We ran r²SCAN on Ni on Zn's site in wurtzite ZnO (space group P63mc) (charge +1, 3 unpaired electrons) and found that its smallest eigenvalue of the on-site force-constant matrix of Ni is 15.8 eV/Å², its intermediate principal on-site spring constant k_mid of nickel is 16.8 eV/Å² and its on-site spring constant k_max of nickel in the direction of greatest stiffness is 16.8 eV/Å².
We ran r²SCAN on Ni at an interstitial site (Ni_i) in diamond cubic Si (neutral) (remark: rough, as an atom is too loosely held to be harmonic) and found that its smallest eigenvalue of the on-site force-constant matrix of Ni is 1.1 eV/Å², its intermediate principal on-site spring constant k_mid of nickel is 8.2 eV/Å² and its on-site spring constant k_max of nickel in the direction of greatest stiffness is 8.2 eV/Å².
We ran GGA-PBEsol on Sn-site Ni (NiSn) in rutile SnO2 (space group P42/mnm) (neutral) and found that its smallest eigenvalue of the on-site force-constant matrix of Ni is 20.4 eV/Å², its intermediate principal on-site spring constant k_mid of nickel is 23.6 eV/Å² and its on-site spring constant k_max of nickel in the direction of greatest stiffness is 29.2 eV/Å².
We ran HSE on C-site Ni (NiC) in 3C-SiC (charge +2, Ni relaxed off the site, like an interstitial beside a vacancy) (remark: from a small supercell, whose images affect the defect strongly) and found that its smallest eigenvalue of the on-site force-constant matrix of Ni is 11.3 eV/Å², its intermediate principal on-site spring constant k_mid of nickel is 17.8 eV/Å² and its on-site spring constant k_max of nickel in the direction of greatest stiffness is 17.8 eV/Å².
When interstitial Ni in zinc-blende InP (space group F-43m) (neutral) is calculated with r²SCAN, the smallest eigenvalue of the on-site force-constant matrix of Ni is 1.9 eV/Å², the intermediate principal on-site spring constant k_mid of nickel is 1.9 eV/Å² and the on-site spring constant k_max of nickel in the direction of greatest stiffness is 2.3 eV/Å².
We ran HSE on Ni at an interstitial site (Ni_i) in zinc-blende GeSi (ordered model, neutral) (remark: rough, as an atom is too loosely held to be harmonic) and found that its smallest eigenvalue of the on-site force-constant matrix of Ni is 1.1 eV/Å², its intermediate principal on-site spring constant k_mid of nickel is 6.6 eV/Å² and its on-site spring constant k_max of nickel in the direction of greatest stiffness is 6.6 eV/Å².
We ran GGA-PBEsol on Ni at an interstitial site (Ni_i) in zinc-blende AlSb (neutral) and found that its smallest eigenvalue of the on-site force-constant matrix of Ni is 1.1 eV/Å², its intermediate principal on-site spring constant k_mid of nickel is 4.2 eV/Å² and its on-site spring constant k_max of nickel in the direction of greatest stiffness is 4.2 eV/Å².
We ran r²SCAN on Ni at an interstitial site (Ni_i) in BN (space group F-43m) (neutral) (remark: rough, as a distortion around the defect is nearly unstable) and found that its smallest eigenvalue of the on-site force-constant matrix of Ni is 16.0 eV/Å², its intermediate principal on-site spring constant k_mid of nickel is 30.4 eV/Å² and its on-site spring constant k_max of nickel in the direction of greatest stiffness is 57.9 eV/Å².